First-principles data

Compound & Space group & System & Method & Theoretical energy gap [eV] \\
\hline
cubic AuNa & Fm$\bar{3}$m & - & HSE & 1.35 \\
monoclinic GeLi$_2$SSe$_3$Sn & Cm & -1.6% biaxial strain in the (100) plane & HSE & 2.24 \\
tetragonal C$_3$Si$_2$Ti & I$\bar{4}$m2 & +0.75% uniaxial strain along [001] & r²SCAN & 1.11 \\
YPd2Al & P63/mmc & - & HSEsol+SOC & 0.00 \\
rhombohedral Li$_7$O$_6$Ta & R3 & +2.4% biaxial strain in the (0001) plane, other dimensions held & HSE & 5.58 \\
orthorhombic Ba$_2$Cu$_2$La$_2$S$_4$SeTe & Amm2 & - & vdW-DF-cx & 1.04 \\
orthorhombic Ag$_4$Al & Cmmm & - & HSE & 0.00 \\
hexagonal Ca$_3$Mg$_3$Zn$_2$ & P$\bar{6}$2m & - & N12-SX & 0.00 \\